The reaction H(g) + Cl* → HCl(g) (abstraction by a radical) at a surface Si atom on Cl-covered Si(001)-(2×1) whose reaction site has one Ge atom directly underneath (2.36 nm² surface cell) was studied in transition-state theory on HSE06-D3(BJ)//r2SCAN+rVV10 with a CCSD(T) cluster correction (remark: r2SCAN+rVV10 missed its lab check on barriers), where its decadic logarithm of the rate per available site in 1/s, from the gas phase over the barrier, at 1 Torr and 400 °C equals 2.0, its decadic logarithm of the rate per available site in 1/s, from the gas phase over the barrier, at 1 Torr and 600 °C equals 2.9, its decadic logarithm of the rate per available site in 1/s, from the gas phase over the barrier, at 1 Torr and 800 °C equals 3.5 and its decadic logarithm of the rate per available site in 1/s, from the gas phase over the barrier, at 1 Torr and 1000 °C equals 3.9.

the gas-phase dissociative electron attachment e⁻ + ScCl3(PH3) → ScCl2(PH3) + Cl⁻ was studied in B2GP-PLYP-D3(BJ)//ωB97X-D3(BJ) (remark: not checked against measurements), where its 0 K thermochemical threshold energy equals 1.90 eV.

Within r2SCAN+rVV10, the reaction MoCl5 → MoCl4* + Cl* at a full inhibitor layer of butanethiol (bound by BuSH → C4H9S* + ½ H2; 5.7 per nm²) on Ru (0001), bare (1.57 nm² supercell) (remark: the inhibitors move aside, over an unknown barrier) is found to have an atoms-in-molecules (AIM) charge of the reacting Ru atom at the transition state of 0.16 e, an atoms-in-molecules (AIM) charge of the reacting Mo atom at the transition state of 1.49 e and an atoms-in-molecules (AIM) charge of the reacting Cl atom at the transition state of -0.48 e.

Within transition-state theory on r2SCAN+rVV10 (no better than guessing on published processes), the initial uptake of tricarbonyl(trimethylenemethane)ruthenium after the inhibitor trimethoxy(propyl)silane (100 Pa; a layer with a one-molecule gap in each cell wherever it stays) on clean C54-TiSi2(001) relative to a-SiO2 with a surface coverage of 4.1 OH nm⁻² (precursor partial pressure 10 Pa) (remark: this method missed its lab check on sticking probabilities; first steps on ideal surfaces, not a film's selectivity; one patch of a glass that a learned potential made; the reference surface relaxed to a lower form; the slab has a lower form; this approach missed its lab check on selectivity; uptake on TiSi2(001) is rough) is found to have a log10 of the uptake rate on TiSi2(001) over that on SiO2 at 150 °C of 7.6.

Co(CO)3(NO) adsorbed on the Si-terminated CoSi2(111) surface was studied in RPBE//rev-vdW-DF2 (remark: the same calculation in rev-vdW-DF2 missed its lab check), where its chemisorption or physisorption energy (negative if bound) equals 0.21 eV and its formation energy relative to Co(s), CH4(g), H2O(g), NH3(g) and H2(g) equals 8.94 eV.

The reaction [C2H5O]* + MoCl5 → Cl* + [C2H5O]MoCl4 at a full inhibitor layer of ethanol (bound by EtOH + OH* → C2H5O* + H2O; 4.7 per nm²) on amorphous Ta2O5 with 4.7×10¹⁴ OH/cm² (A = 1.27 nm², P = 10 Pa) was studied in transition-state theory on rev-vdW-DF2//r2SCAN+rVV10 (remark: not checked against measurements; a higher saddle may lie on the way; from a constrained structure, not a true saddle; in the adsorbed product the ligand only bridges to the surface; one patch of a glass that a learned potential made; the products lie above the transition state; the slab has a lower form; the top may be a constrained point on the way into the layer; with estimated vibrations), where its log10 of net reaction events per site per second at 250 °C, disregarding competing reactions equals 0.6, its log10 of net reaction events per site per second at 400 °C, disregarding competing reactions equals 0.3 and its log10 of net reaction events per site per second at 550 °C, disregarding competing reactions equals 0.2.

Within HSE06 on r2SCAN geometries, Ti-doped InGaZnO4 (R3m, 11.1% of In sites substituted, 1.4×10²¹ cm⁻³) (layered Ga/Zn ordering, periodically repeated neutral impurities, r2SCAN lattice of the pure host crystal, spin-orbit coupling not included) (remark: not checked against measurements) is found to have a computed undoped host band gap of 2.995 eV and a computed bandgap from the top of the filled bands to the bottom of the empty bands in the doped cell, on the sampled k-mesh of 0.168 eV.

Within optB88-vdW//rev-vdW-DF2, Ta3Br7 (space group Cmce, #64) (remark: on a k-mesh that can miss the band edges) is found to have a computed bandgap energy of 1.23 eV.

a 5-atom W cluster on bare tetragonal W2N(001), of the β-Mo2N type (lowest flat-lying form) was studied in DFT (PBEsol) (remark: the surface is metastable, as it has a lower form), where its shortest W-W distance in the cluster equals 2.66 Å, its d_min(N_surf) equals 2.00 Å, its q_B(cluster) equals 0.00 e, its Σm_Hirshfeld over the cluster atoms (spin only) equals 0.0 Bohr magnetons and its cluster adhesion energy referenced to the unrelaxed gas-phase cluster in its supported shape (positive means bound) equals 25.63 eV.

the protonolysis reaction ZnCl2(g) + HI(g) → ZnClI(g) + HCl(g) was studied in ωB97M-V//ωB97X-D3(BJ), where its Eckart tunnelling correction κ for the highest-energy TS at 100 °C equals 1.3, its Eckart tunnelling correction κ for the highest-energy TS at 200 °C equals 1.2, its Eckart tunnelling correction κ for the highest-energy TS at 300 °C equals 1.1 and its Eckart tunnelling correction κ for the highest-energy TS at 400 °C equals 1.1.

Within ωB97X-D3(BJ), gaseous AsH(SiH3) (name: hydrido(silyl)arsenic) is found to have an arsenic–hydrogen distance (centre to ligand) of 1.522 Å, an As–Si distance of 2.343 Å and an angle between the As–H and As–Si bonds of 91 deg.

An Ag(i) center in alpha-quartz silicon(IV) oxide (space group P3_221, #154) (global-minimum configuration found for each charge state) was studied in DD-r2SCAN (remark: the supercell may bias an open shell's anisotropy; not checked against measurements), where its min eig(P_ij), elastic dipole tensor, q = +2, E_F − E_VBM = 0 (positive for expansion) equals -0.8 eV, its intermediate principal value of the elastic dipole tensor (positive = expansive) for charge state +2, Fermi level at the VBM equals -0.3 eV and its largest principal elastic dipole component, q = +2, Fermi level referenced to and set at the VBM (positive sign for lattice dilation) equals 5.8 eV.

the bimolecular gas-phase exchange MoBr4 + SiH2Cl2 → MoBr3Cl + SiH2BrCl was studied in ωB97M-V//ωB97X-D3(BJ) (remark: not checked against measurements), where its Δ_rH(298 K) equals 11.6 kJ mol⁻¹, its reaction Gibbs energy Δ_rG at 100 °C and 1 bar equals 3.6 kJ mol⁻¹, its reaction Gibbs energy Δ_rG at 200 °C and 1 bar equals 1.2 kJ mol⁻¹, its reaction Gibbs energy Δ_rG at 300 °C and 1 bar equals -1.1 kJ mol⁻¹ and its reaction Gibbs energy Δ_rG at 400 °C and 1 bar equals -3.5 kJ mol⁻¹.

Within HSE06 + transition-state theory with a kT/h prefactor, an O vacancy near the interface of La-doped HfO2/SiO2 on Si(001) (1.8 Å into the amorphous HfO2 from interface 2, the first interface of SiO2 with HfO2, total charge +1, reaction: H in the O vacancy → the vacancy + H on a nearby anion) (remark: one path at one site in one model; not checked against measurements) is found to have a log10 of the forward rate constant (s⁻¹) from the ZPE-corrected barrier at 125 °C of -26.9 and a log10 of the forward rate constant (s⁻¹) from the ZPE-corrected barrier at 400 °C of -10.4.

1T-Nb2CS2 (space group P-3m1) (r2SCAN structure) was studied in r2SCAN with spin–orbit coupling (remark: without dispersion, so weakly bound layers or chains may lie too far apart), where its average Fermi velocity equals 5.92 ×10⁵ m/s.

An O atom (bonded to O and Al of the surface) of adsorbed atomic O on pristine surface of amorphous Al2O3 (areal coverage of 0.90 per square nanometer) was studied in r2SCAN on r2SCAN+rVV10 geometries (remark: one small patch, and a learned potential made the glass; less sure, as electrons probably drifted into a level that the hole pulls down), where its Bader charge of O with the core hole (hole charge included) equals -0.35 e and its Bader electrons gained by the adsorbate upon core-hole creation (overestimates the charge transfer) equals 0.63.

Within detailed balance with unit sticking on rev-vdW-DF2, CH3CH2CH2N(CH3)CH3 adsorbed on Ni/Si-terminated NiSi(111) (remark: this method missed its lab check on binding energies) is found to have a common logarithm of the desorption rate coefficient k_des in s⁻¹ at 200 °C of 3.8, a common logarithm of the desorption rate coefficient k_des in s⁻¹ at 300 °C of 6.3 and a common logarithm of the desorption rate coefficient k_des in s⁻¹ at 400 °C of 8.0.

Within PBEsol + Landauer transport, the Σ21 (4-21)[11-2] symmetric tilt grain boundary in bcc W (remark: the same calculation in r2SCAN missed its lab check) is found to have an AR of 1.37 fΩ m², a ⟨R⟩, average electron reflection probability of 56.0 % and a G/A (Landauer) of 0.4095 ×10¹⁵ S/m².

SiBrCl2* dissociation to SiBrCl* + Cl* over the hexagonal MoSi2(10-11) surface with Si termination was studied in harmonic transition-state theory on RPBE//rev-vdW-DF2 (remark: the surface itself rearranges), where its lg(k_fwd/s⁻¹) at 200 °C equals 7.0, its lg(k_fwd/s⁻¹) at 300 °C equals 8.0, its lg(k_fwd/s⁻¹) at 400 °C equals 8.8 and its 300 °C reverse rate constant per site at unit coverages, log10(k/s⁻¹) equals 3.3.

Within CCSD(T)//ωB97X-D3(BJ), the gas-phase dissociative electron attachment e⁻ + MoBr2(CO)2 → MoBr(CO)2⁻ + Br (remark: not checked against measurements) is found to have a 0 K thermochemical threshold energy of 0.79 eV.

An O atom (bonded to 2 In and 1 Ga; 3.25 Å from the defect) at interstitial H (charge +1; as a hydroxyl; nearest metals Ga at 2.3 Å, Ga at 2.4 Å, Ga at 2.6 Å, Zn at 2.7 Å and In at 2.7 Å) in amorphous In-Ga-Zn oxide (In:Ga:Zn = 2:2:1) was studied in r2SCAN meta-GGA (remark: not checked against measurements; a learned potential made the glass; without the cell's charged background, about 0.2 eV higher per unit of positive charge; with the core hole its sign may differ), where its O 1s binding energy shift without final-state effects, relative to the O average in the defect-free film equals -0.57 eV and its defect-induced initial-state shift in the O 1s binding energy of the same atom equals -0.07 eV.

LaNi5P3 (space group Cmcm, #63) (r2SCAN-optimized geometry with lattice parameters a < c < b) was studied in HSE06 + Boltzmann transport with a constant mean free path (remark: not checked against measurements), where its Δρ_⊥/ρ_0 (orbital, averaged over three axes, Bλ = 100 T·nm) equals 1.8 %, its Δρ_⊥/ρ_0 (orbital, averaged over three axes, Bλ = 1000 T·nm) equals 39 %, its longitudinal orbital MR (three-axis average, field × mean free path = 100 T nm) equals 0.66 % and its longitudinal orbital MR (three-axis average, field × mean free path = 1000 T nm) equals 12 %.

An O atom (in C4H12HfO4; bonded to C and Hf, and to Si of the surface; one of 2 alike) of reacted Hf(OMe)4 (turned into C4H12Cl2HfO4 (with Cl2 from the slab, on Si)) on Cl-covered Si(100)-p(2×1) with all dimers doubly occupied (one Cl per dimer Si) (areal coverage of 0.85 per square nanometer) was studied in PBEsol ΔSCF on r2SCAN+rVV10 geometries (remark: not checked against measurements; other products may be lower), where its O 1s binding energy shift relative to O bonded to C and Hf in gas-phase Hf(OMe)4 equals 0.89 eV.

interstitial O in amorphous In-Ga-Zn oxide (In:Ga:Zn = 2:1:1) (at a site where it rests at charge 0 as a peroxide ion, with O bonded to In at 2.12 Å, In at 2.22 Å, and O bonded to Zn at 2.01 Å, In at 2.16 Å) was studied in HSE06 hybrid DFT (remark: a learned potential made the glass; not checked against measurements, and a related check on crystals missed; one site in one model), where its (0/2-) defect level above the top of the valence band equals 1.92 eV.

Within harmonic transition-state theory on RPBE//rev-vdW-DF2, the reaction Sc(acac)3* → Sc(acac)2* + acac* on Sc/Si-terminated ScSi(010) (axes c < a < b) (acac: acetylacetonate) (remark: the program warned about an electronic state) is found to have a lg(k_fwd/s⁻¹) at 200 °C of 6.6, a lg(k_fwd/s⁻¹) at 300 °C of 7.9, a lg(k_fwd/s⁻¹) at 400 °C of 8.8, a 300 °C reverse rate constant per site at unit coverages, log10(k/s⁻¹) of 2.0 and a log10 γ at 300 °C, γ = reaction probability per gas-surface collision of 0.0.

Within BEEF-vdW on rev-vdW-DF2 geometries, an ordered monolayer of the sulfonic acid C10H5F17O3S (R-SO3H → RSO3* + H*, R = 1H,1H,2H,2H-perfluorodecyl, H* on a surface anion) on bare monoclinic HfO2(-111) (2.29 molecules per nm², 1 per cell) (remark: not checked against measurements) is found to have a ΔE_rxn per molecule (vs uncoated surface + gas, negative if favourable) of -3.43 eV.

An O atom (bonded to 1 In, 1 Ga and 1 Zn; 3.69 Å from the defect) at interstitial H (charge -1; as a hydroxyl; nearest metals Ga at 2.5 Å, Ga at 2.6 Å, Zn at 2.6 Å, In at 2.7 Å and Ga at 2.8 Å) in a-InGaZnO4 (cooling rate 270 K/ps) was studied in r2SCAN meta-GGA (remark: such values missed their lab check; a learned potential made the glass; it may ionize in a larger cell; metals trap two of the electrons, and in HSE06 such forms are almost never as stable as charge +1; includes a lasting rearrangement of the glass), where its NQCC C_Q for ¹⁷O equals -4.25 MHz and its EFG asymmetry parameter η equals 0.86.

Within r2SCAN+rVV10//rev-vdW-DF2, Si(ads) on NbSi2(10-12) with Si termination (surface cell area 1.53 nm²) (remark: not checked against measurements; the surface itself rearranges) is found to have an average formation energy per adsorbate at a coverage of 2.0 nm⁻², relative to gas-phase SiH4 and H2 of -0.41 eV, an average formation energy per adsorbate at a coverage of 3.9 nm⁻², relative to gas-phase SiH4 and H2 of -0.37 eV and an average formation energy per adsorbate at a coverage of 5.9 nm⁻², relative to gas-phase SiH4 and H2 of -0.34 eV.

Within r2SCAN-D4//ωB97X-D3(BJ), the gas-phase DEA reaction TeOCl2 + e⁻ → TeCl2 + O⁻ (remark: not checked against measurements) is found to have a 0 K thermochemical threshold energy of 2.47 eV.

Within r2SCAN on r2SCAN+rVV10 geometries, a free-standing (-101) film of 8 cation layers cut from monoclinic (P21/c) ZrO2 (in-plane lattice relaxed, with areas as cut, bare) (remark: not checked against measurements) is found to have a surface energy σ (mean of both faces) of 1.42 J/m2, a ΔE vs. bulk monoclinic (P21/c) of 391.1 meV per cation and a magnitude of the vacuum-level offset between the two faces of 0.01 eV.

a T-phase (P42/nmc) HfO2 (101) film with 6 layers of metal ions and vacuum on both sides (indexed using lattice constants 3.6 × 3.6 × 5.2 Å, uncoated, 1 V_O and 1 Hf-site Mg per lateral cell of 45 Å², dopants confined to the outermost cation plane) was studied in one-shot HSE06 on r2SCAN+rVV10 orbitals and geometries (remark: not checked against measurements; includes the doped film's leaving its phase), where its solution energy (taking up rock-salt MgO and giving off monoclinic HfO2) equals -1.286 eV per Mg.

the gas-phase dissociation Et2O → CH3CH2OCH2 + CH3 (parent molecule: diethyl ether) was studied in PBE0-D3(BJ)//ωB97X-D3(BJ) (remark: not checked against measurements), where its bond dissociation energy D_0 equals 3.57 eV.